Simulation summary

* Ru segregant at the Σ11 (113)[1-10] STGB in fcc Cu, 1 solute atom per 0.85 nm²: RPBE (remark: the same calculation in r2SCAN missed its lab check) segregation energy at the preferred site with respect to the substitutional position in bulk Cu (negative = exothermic) 0.03 eV